| Formula | Symmetry | Method | Remark | Energy of mixing from Rb2Al2As2O and K2Al2As2O in the C2/m structure [meV/atom] |
|---|---|---|---|---|
| K3RbAl4As4O2 | P1 | DFT-PBEsol | - | 1.873 |
| KRbAl₂As₂O | P-1, #2 | mBEEF | doubtful: it includes the strain energy of another functional's geometry | 2.710 |
| KRb3Al4As4O2 | P1 | DFT-r2SCAN | - | 2.024 |